Computed values

Fe₄Hf₃V in P4/mmm by SevenNet-l3i5 (machine-learned potential) (remark: without LO-TO splitting) -> highest optical phonon frequency at Γ 263 cm⁻¹
Co3Rh2PtNi2 in Cm by PBEsol -> volume per atom 12 Å³ per atom
CoMo₅Pd₃Pt in Pmm2 by PBEsol -> density of states within about 0.2 eV of the Fermi energy 0.925 states/eV per atom, spin polarization near EF 1.52 %, largest single-site spin moment (m_max) 0.137 μB
BCCoSc in Pmm2 by r²SCAN -> density of states within about 0.4 eV of the Fermi energy 0.509 states/eV per atom
SnSr₃Te₄ in Pmm2 by HSE06 -> longest Sn–neighbour distance in the first coordination sphere 3.587 Å
Au4B in R-3m, -2.4% biaxial strain in the (0001) plane, other dimensions held by PBEsol -> theoretical energy gap 0.0 eV
AgBr₂Cl₂LiRb₂ in Pmm2 by LDA (remark: doubtful: it includes the strain energy of another functional's geometry) -> formation enthalpy -1.6 eV atom⁻¹
Ca₂Cu₃Ge₂P₂Pd in C2 by PET-OMat-S (machine-learned potential) (remark: without LO-TO splitting) -> highest optical phonon frequency at Γ 314 cm⁻¹